Within r²SCAN, Ba5LaPt4 in C2/m is found to have an elastic constant (C46) of -1.5 GPa.

Mo₂W₃Ta₂ in C2/m was studied in r²SCAN, where its interband ε2 (3 eV) equals 22 and its interband ε2 (5 eV) equals 20.

MnIn2Zr2Se6 in C2/m was studied in r2SCAN+rVV10, where its electron mass (at 2° from a) equals 0.41 m_e, its electron mass (along b) equals 1.5 m_e and its electron mass (at 2° from the normal to the ab plane) equals 2.3 m_e.

Within r2SCAN + spin-orbit coupling, Ca₂GeS₄ in Ama2 is found to have a valence spin splitting of 0.00 meV and a conduction spin splitting of 0.00 meV.